First-principles data

Compound & Symmetry & System & Functional & Remark & Result \\
\hline
monoclinic strontium vanadium oxide (SrVO3) & P2_1/m, no. 11 & (11-1) surface plane, O termination above 2 O, from the bulk band edges & r2SCAN+U & - & ionization potential 4.21 eV \\
diamond cubic elemental silicon & Fd-3m, no. 227 & substitutional aluminum paired with a silicon self-interstitial (Al_Si–Si_i) & HSE06 & Al_Si–Si_i(+1) has rearranged away from the named sites; shallow levels aren't counted & lowest stable charge 1 e \\